We ran HISS on interstitial oxygen near the interface between amorphous SiO$_2$ and monolayer MoS$_2$ (d = 7.8 Å into a-SiO$_2$ (interface 2), coordination 1 O + 1 Si for charge 0 and 2 Si for charge -2) (remark: one site in one model; a metastable level in HSE06; the same calculation in HSE06 missed its lab check) and found that its defect level (0/-1) above the valence band edge of monolayer MoS$_2$ is 1.53 eV and its defect level (-1/-2) above the valence band edge of monolayer MoS$_2$ is 0.80 eV.
We ran BEEF-vdW on rev-vdW-DF2 geometries on an ordered monolayer of the thiol C10H5F17S (R-SH → RS* + ½ H2, R = 1H,1H,2H,2H-perfluorodecyl) on pristine Re(0001) (surface density 2.54 molecules per nm², 1 in each cell) (remark: not checked against measurements) and found that its grafting energy per molecule from the vapour onto the ungrafted surface (favourable when negative) is -2.30 eV and its substrate workfunction (WF) before SAM deposition is 5.22 eV.
We ran r2SCAN+rVV10 on wurtzite ZnO doped with Al (4.17% of cation sites), charge-compensated by cation vacancies (2.08% of cation sites) (no applied stress, one quasirandom Zn$_{45}$Al$_2$O$_{48}$ supercell, single-domain homogeneous reversal by way of the h-BN-type structure) and found that its spontaneous polarization P$_s$ (half the switched charge along c) is 85.5 μC/cm², its average anion displacement during polarization switching, measured against the cations is 1.242 Å and its path-averaged effective charge of an anion is -2.00 e.
We ran r2SCAN-D4//ωB97X-D3(BJ) on the AlH(CH$_3$)Cl···Ti(CH$_3$)Cl$_3$ product complex formed by gas-phase ligand exchange between AlH(CH$_3$)$_2$ and TiCl$_4$ (2S+1 = 1) (remark: not checked against measurements) and found that its ΔH(298 K) relative to separated reactants is -75.8 kJ mol⁻¹.
When interstitial H in amorphous In-Al-Zn oxide (In:Al:Zn = 3:1:2) (154-atom sample no. 5, Fermi level at the conduction band minimum, against ½H2) is calculated with HSE (remark: a learned potential made the glass; not checked against measurements), the formation energy at the most stable site in charge state +1 is -1.01 eV, the ΔE$_f$(q = -1) at the lowest-energy site, with q = -1 limited to the hydride is 0.87 eV and the energy of formation at the most favourable site as a hydroxyl group with two neighbouring trapped electrons (charge -1) is 0.24 eV.
We ran r2SCAN+rVV10 on lanthanum-doped Hf$_{0.25}$Zr$_{0.75}$O$_2$ in the polar Pca2_1 phase, La on 6.25% of cation sites with compensating V_O on 1.56% of O sites (zero pressure, single Zr$_{23}$Hf$_7$La$_2$O$_{63}$ SQS realization, uniform (no nucleation or domain walls) switching via Pbcm with through-plane O displacement past the cations) (remark: not checked against measurements) and found that its barrier height for polarization switching is 128.8 meV per formula unit, its relative energy of the reversed state (initial state = 0, dopants not redistributed) is 5.5 meV per formula unit and its spontaneous polarization P$_s$ (half the switched charge along c) is 65.0 μC/cm².
We ran HSE06-D3//r2SCAN+rVV10 on ZnEt2 adsorbed on Ge(111), with one Cl on each top Ge atom (molecularly adsorbed at 0.80 per nm²) (remark: not checked against measurements; at best metastable, as a reacted form is lower in r2SCAN+rVV10) and found that its electronic adsorption energy ΔE$_{ads}$, exothermic negative is -0.42 eV.
We ran HSE06-D3(BJ)//r2SCAN+rVV10 on a neutral Bi atom on Sb's site in clean AlSb(110) (1.61 nm² cell) (remark: r2SCAN+rVV10 missed its lab check) and found that its surface segregation energy referenced to layer 6, negative if favored is -0.29 eV, its E$_{seg}$(6→2), negative = favourable is -0.01 eV, its segregation energy from the sixth atomic layer to the third atomic layer, negative if favourable is -0.02 eV and its E$_{seg}$, 6th → 4th layer (negative if favorable) is 0.00 eV.
We ran ωB97M-V/SMD//B3LYP-D4 on the reaction in which Cl$_2$ in water oxidizes the indium–arsenic bond of the InAs model cluster In(OH)$_2$(H$_2$O)-AsH$_2$ (microsolvated by 3 additional H2O, c(etchant) = 1 mol/L, oxidation in multiple steps) (remark: this method missed its lab check; includes the metal's uptake of water; the metal may hold too few waters) and found that its Gibbs energy of the first intermediate relative to the separated reactants (with the bond whole and a new group other than water on the metal after the oxidant has split, 25 °C) is -258.1 kJ/mol and its Gibbs energy of the second intermediate relative to the separated reactants (with the bond whole and a new group other than water on the metal after the oxidant has split, 25 °C) is -253.4 kJ/mol.
We ran ωB97M-V/SMD//B3LYP-D4 on hydrolysis of the In–O bond in the In$_2$O$_3$ cluster model InCl$_2$(H$_2$O)-OIn(OH)$_2$(H$_2$O) by H2O in aqueous solution (model with 3 extra explicit waters, bond hydrolysis in pure water) (remark: this method missed its lab check; includes the metal's uptake of water; the metal may hold too few waters; forms with a further bridge, which can be much lower, were left out) and found that its electronic energy of the entrance-channel complex relative to the separated-reactant asymptote is -116.3 kJ mol⁻¹, its relative electronic energy of the In–O cleavage transition state (separated reactants as zero) is -69.2 kJ mol⁻¹ and its ΔE$_{elec}$ of the product complex vs. separated reactants is -79.7 kJ mol⁻¹.
When a rhodium substitutional on zirconium (RhZr) in monoclinic zirconium(IV) oxide in P2$_1$/c (charge -2, spin 1/2, about C1 symmetry, nucleus: O with 2 Zr at 2.00 to 2.11 Å and 1 Rh at 2.15 Å, 2.15 Å from the atom with the most spin) is calculated with HSE (remark: this charge is never the stable one), the Fermi contact hyperfine coupling a$_{iso}$ of ¹⁷O is -24.8 MHz, the anisotropic ¹⁷O hyperfine coupling constant b (A∥ = a + 2b) is -2.59 MHz, the quadrupolar coupling constant χ of oxygen-17 is -2.95 MHz, the η is 0.24, the ∫(ρ↑ − ρ↓) dV over the atom's Voronoi cell is 0.017 electrons and the site-projected net spin of s character (PAW sphere) is 0.003 electrons.
When a complex of a zirconium substitutional on silicon and a zirconium substitutional on silicon (ZrSi–ZrSi) in alpha-quartz silicon(IV) oxide in P3$_2$21 (ground-state structure at each charge state q) is calculated with r²SCAN (remark: the pair may not be bound; not checked against measurements), the relaxation volume ΔV$_{rel}$ of the 0 charge state is 39.8 Å3, the slope of the defect formation energy versus biaxial strain in the (001) plane (tensile positive) for charge state 0 is -177 meV/%, the lowest slope of formation energy vs. tensile strain among defect orientations, uniaxial stress along [100], charge 0 is -115 meV/% and the highest slope of formation energy vs. tensile strain among defect orientations, uniaxial stress along [100], charge 0 is -41 meV/%.
When an O atom (bonded to 2 Ga and 1 Zn; 3.64 Å from the defect) at interstitial H (charge -1; as a hydroxyl; nearest metals Zn at 2.5 Å, Zn at 2.5 Å, Zn at 2.6 Å, Zn at 2.6 Å and Zn at 2.9 Å) in non-crystalline Ga-Zn oxide of metal composition Ga:Zn = 1:5 is calculated with HSE06 on r2SCAN geometries (remark: such values missed their lab check; a learned potential made the glass; it may ionize in a larger cell; metals trap two of the electrons, and in HSE06 such forms are almost never as stable as charge +1; includes a lasting rearrangement of the glass), the ¹⁷O quadrupolar coupling constant C_Q is 5.51 MHz.
When an arsenic substitutional on selenium (AsSe) in zinc-blende ZnSe in F$\bar{4}$3m (charge state -1) is calculated with r²SCAN, the As self-force constant (same in all directions) is 12.5 eV/Å².
When an unsupported (112) film with a thickness of 2.35 nm, made of Al$_3$Hf in I4/mmm (Al3Ti-type (D0₂₂), slab of 10 atomic layers) is calculated with PBEsol on rescaled r2SCAN geometries (remark: not checked against measurements), the E − E$_{bulk}$ per atom at 0 K is 0.153 eV per atom and the excess energy per unit nominal surface area at 0 K is 1.70 J/m2.
We ran PBEsol on r2SCAN+rVV10 geometries on a freestanding (100)-oriented ZrO$_2$ thin film 6 cation layers thick, cut from the ferroelectric orthorhombic Pca2_1 phase (polar axis along c, 1×2 supercell, clean surfaces, 1 Ca substituting for Zr in the outermost cation layer, 1 O vacancy, both per 51 Å² supercell) (remark: the same calculation in r2SCAN+rVV10 missed its lab check; the doped film is only metastable; the doped film is only metastable with the dopants in the middle; includes a rearrangement of a face with the dopants in the middle) and found that its E(Ca at site) − E(Ca at mid-film), negative if favorable is -1.164 eV per Ca.
When an O atom (bonded to 3 Ga; 3.06 Å from the defect) at an O vacancy (charge 0; the missing O was bonded to 3 Ga; nearest metals Ga at 1.4 Å, Ga at 1.7 Å, Ga at 2.3 Å, Ga at 3.3 Å and Ga at 3.4 Å) in non-crystalline Ga$_2$O$_3$ is calculated with r²SCAN (remark: such values missed their lab check; a learned potential made the glass; includes a lasting rearrangement of the glass), the ¹⁷O quadrupolar coupling constant C_Q is 5.00 MHz and the quadrupole asymmetry parameter η is 0.40.
When a complex of a missing gallium atom and an aluminum substitutional on gallium (VGa–AlGa) in wurtzite gallium mononitride in P6$_3$mc (total magnetic moment 2 μB for q = +1 and 3 μB for q = 0, metastable configuration at q = +1) is calculated with HSE (remark: may be a broken-symmetry spin state; the spin is unsure; the carrier changes its orbital on the way; such barriers missed their lab check, and real ones can be far lower), the classical activation energy for hole capture at charge 0, from the CC diagram is 0.02 eV and the Marcus hole-capture barrier, q = 0 is 0.05 eV.
When a bismuth-vacancy complex (VSi–BiSi) in diamond cubic elemental silicon in Fd$\bar{3}$m (charge 0, spin 1/2, about Cs symmetry, nucleus: Si with 3 Si at 2.34 to 2.36 Å, with the most spin, mean of 2 alike) is calculated with DD-PBE0 on HSE06 geometries (remark: the ground state is unsure; may be spin-contaminated), the ∫(ρ↑ − ρ↓) dV over the atom's Voronoi cell is 0.389 electrons.
When a manganese substitutional on boron (MnB) in boron nitride in F$\bar{4}$3m (charge -1, spin 5/2, about Td symmetry, nucleus: N with 4 B at 1.54 to 1.57 Å, 3.99 Å from the atom with the most spin, mean of 12 alike) is calculated with r2SCAN on HSE06 geometries, the e²Qq/h (¹⁴N) is -0.53 MHz and the ∫(ρ↑ − ρ↓) dV over the atom's Voronoi cell is 0.009 electrons.
When the bimolecular gas-phase exchange AlF$_3$ + SiH(CH$_3$)$_3$ → AlHF$_2$ + SiF(CH$_3$)$_3$ is calculated with PW6B95-D3(BJ)//ωB97X-D3(BJ) (remark: not checked against measurements), the enthalpy change of the reaction at 298 K is 9.6 kJ mol⁻¹.
When the reaction AlH(CH3)Cl* → AlHCl* + CH3* on Al-terminated Ni2Al3(10-11) is calculated with RPBE//rev-vdW-DF2, the forward activation barrier from the adsorbed reactant is 1.03 eV and the TS energy vs. gas-phase reactant is -0.70 eV.
When a nitrogen substitutional on oxygen (NO) in cubic yttrium sesquioxide in Ia$\bar{3}$ (charge +2, C1 symmetry, local vibrational mode: the only one, mainly a stretch of O-N) is calculated with r²SCAN (remark: its lab check passed, but had no case like this), the isotopic shift in harmonic frequency on replacing the defect's ¹⁴N with ¹⁵N is -18.6 cm^-1 and the harmonic wavenumber shift Δν for ¹⁸O-for-¹⁶O substitution at one oxygen atom 1.39 Å from the defect's nitrogen is -25.5 cm^-1.
When the reaction CH3CO* → CH2CO* + H* on Al/Ru-terminated RuAl(110) is calculated with harmonic transition-state theory on r2SCAN+rVV10//rev-vdW-DF2 (remark: the same calculation in rev-vdW-DF2 missed its lab check on barriers; the slab's lower magnetic state isn't used), the base-10 logarithm of the forward reaction rate constant in s⁻¹ at 200 °C is 8.8, the base-10 logarithm of the forward reaction rate constant in s⁻¹ at 300 °C is 9.5, the base-10 logarithm of the forward reaction rate constant in s⁻¹ at 400 °C is 10.0 and the log10 of the backward rate constant in site⁻¹ s⁻¹ at 300 °C and unit coverages is 8.3.